Calculated properties

* C16H11BrO in P1: r2SCAN+rVV10 hole effective mass (harmonic mean over directions) 2.493 m_0
* tetragonal perovskite BTO: DFT-HSE06 computed Eg^dir 3.543 eV; vs experimental value: smallest direct gap 3.05 eV (298 K, optical absorption)